## LaY3Si4 [Cm, no. 8], Cm order with 39% unlike pairs
HSE06 results
remark: doubtful: it includes the strain energy of another functional's geometry
energy relative to the Amm2 order with 39% unlike pairs: -11.99 meV/atom